Simulation summary

Crystal	Space group	System	Functional	Remark	Result
scandium trialuminide (Al3Sc)	Pm-3m, no. 221	V_Al–Ar complex, Ar neighbors: 4 Sc + 8 Al, incl. vacancy formation energy, μ(Ar) from Ar(g), μ(Al) from elemental Al	RPBE on rescaled r2SCAN geometries	not checked against measurements	dissolution energy neglecting zero-point vibrations 5.71 eV; energy of solution corrected for zero-point vibrations using r2SCAN frequencies 5.74 eV
AlH⁺ + CF3⁻ channel in the electron-impact ion-pair dissociation of gas-phase AlH(CF3)	-	-	r2SCAN-D4//ωB97X-D3(BJ)	not checked against measurements	thermochemical reaction threshold ΔE(0 K) 8.50 eV